Simulation summary

formula, system, theory, remark, energy of segregation from the centre of the film (negative if favourable) [eV per Zn]
"β-Ga2O3(100) slab in vacuum (6 cation layers, bulk space group C2/m)", "indexed on a 12.2 × 3.0 × 5.8 Å cell, 2×1 cell, bare, doped with 2 Zn for Ga and 1 O vacancy per 35 Å² cell, dopants in the second cation layer", r2SCAN+rVV10, this method missed its lab check, -0.042